DFT results

Calculations on a cobalt atom occupying a tantalum lattice site (Co_Ta) in B-Ta2O5 (space group C2/c) with r²SCAN with HSE06 band edges (remark: this method missed its lab check on levels) yield a ZPL for capture of a valence-band hole (initial charge state -3) of 2.75 eV, an E_rel (h⁺ capture at q = -3) of 0.76 eV, a ⟨ħω⟩ (h⁺ capture, initial q = -3) of 81 meV, a lower-bound estimate of the Huang–Rhys parameter S for hole trapping in charge state -3 of 9.4, a classical hole capture barrier (q = -3) of 1.30 eV and a spectral width of the emission at room temperature (h⁺ capture, initial q = -3) of 0.61 eV.

With DFT-HSE06, we obtain for a tungsten atom occupying a gallium lattice site (W_Ga) in Ga3AlP4 (space group P-43m) (an ordered alloy) a ZPL for capture of a valence-band hole (initial charge state 0) of 1.17 eV, an E_rel (h⁺ capture at q = 0) of 0.10 eV, an emission peak energy for radiative hole capture in charge state 0 of 1.07 eV and a spectral width of the emission at room temperature (h⁺ capture, initial q = 0) of 0.17 eV.

Calculations on a niobium atom occupying an aluminum lattice site (Nb_Al) in GaAl7N8 (space group Cm) (an ordered alloy, on the 4b site with 4 N neighbours at a mean 1.89 Å) with r²SCAN with HSE06 band edges yield a ZPL for capture of a valence-band hole (initial charge state +1) of 2.86 eV, an E_rel (h⁺ capture at q = +1) of 0.78 eV, a ⟨ħω⟩ (h⁺ capture, initial q = +1) of 86 meV, a lower-bound estimate of the Huang–Rhys parameter S for hole trapping in charge state +1 of 9.0, a classical hole capture barrier (q = +1) of 1.40 eV and a spectral width of the emission at room temperature (h⁺ capture, initial q = +1) of 0.63 eV.

With r²SCAN with HSE06 band edges, we obtain for vanadium (V, which isn't a vacancy) on Ti's site in cubic SrTiO3 (space group Pm-3m) (remark: this method missed its lab check on levels) a ZPL for capture of a valence-band hole (initial charge state 0) of 2.24 eV, an E_rel (h⁺ capture at q = 0) of 0.81 eV, a ⟨ħω⟩ (h⁺ capture, initial q = 0) of 84 meV, a lower-bound estimate of the Huang–Rhys parameter S for hole trapping in charge state 0 of 9.6, a classical hole capture barrier (q = 0) of 0.64 eV and a spectral width of the emission at room temperature (h⁺ capture, initial q = 0) of 0.64 eV.